Calculated properties

ScTi2O5 (space group Cmcm) by r2SCAN → computed bandgap energy 0.1 eV
BaPb2Bi2 (space group R-3m, #166) by r2SCAN → computed bandgap energy 0.0 eV